A (111) slab of Sc2Rh6B (Fm-3m, cubic) (18.3 Å thick film) was studied in MS1 (remark: doubtful: it includes the strain energy of another functional's geometry), where its surface energy per unit area equals 2.34 J m-2.